DFT results

Q: What does r2SCAN+D3 give for BaZrTeSe₂ [Pnma, orthorhombic]?
A: The calculated band gap is 0.29 eV.

Task: estimate the r2SCAN+rVV10 result for Sr2GeO3Se [Cmc21].
Answer: calculated band gap 2.74 eV

Q: What does r2SCAN give for Cs₂SrV₄O₁₂ [P4/mmm, tetragonal]?
A: The calculated band gap is 3.03 eV.

Q: What does PBEsol give for KAcTe₂ [P6₃/mmc, hexagonal]?
A: The calculated band gap is 1.69 eV.

Q: What does HSE06 give for Cs₆AuSbTe [P6̄, hexagonal]?
A: The calculated band gap is 1.03 eV.

Task: estimate the r2SCAN result for NaNiF3 [R3].
Answer: calculated band gap 3.35 eV

Task: estimate the HSE06 result for RbNdBeO₃ [P6₃/mmc, hexagonal] (remark: 4f levels left out).
Answer: calculated band gap 4.39 eV

Task: estimate the HSE06 result for Rb₃PdH₃ [P4/mbm, tetragonal].
Answer: calculated band gap 2.48 eV

Task: estimate the HSE06 result for RbPbF₃ [Pnma, orthorhombic].
Answer: calculated band gap 5.57 eV

Task: estimate the HSE06 result for TlAgPdBr₆ [R3, rhombohedral].
Answer: calculated band gap 0.83 eV

Q: What does HSE06 give for Cs₂MoO₄ [Fd3̄m, cubic]?
A: The calculated band gap is 5.15 eV.

Task: estimate the r2SCAN result for CoFeSe₄ [P2/m, monoclinic] (no spin).
Answer: calculated band gap 0.00 eV